Computed values

Formula; Case; Method; Remark; Relative energy ΔE of the reactant complex (free gas + empty glass = 0) [eV]
organosilicate glass (SiCOH) with two methyl groups to three Si (modelled as Si27C18O45H54); reaction Si-O + NH3 → Si-NH2 + H-O of one molecule with one Si-O bond, at one 1.61 Å bond picked as typical, with the attacked Si bonded to 4 O, and the leaving O to 2 Si at an angle of 139° to the bond; rev-vdW-DF2 on r2SCAN+rVV10 geometries; "not checked against measurements; the glass is a bond-switching model"; -0.16
hydrogenated amorphous silicon carbonitride (a-SiCN:H, 39 at.% H, Si36N22C28H54 cell); reaction Si-N + H2S → Si-SH + H-N of one molecule with one Si-N bond, one representative bond, length 1.75 Å, reacting Si center with 1 N and 3 C neighbors, departing N with 3 Si at 119° and 143° relative to the bond; rev-vdW-DF2 on r2SCAN+rVV10 geometries; "not checked against measurements; the glass is a bond-switching model"; -0.19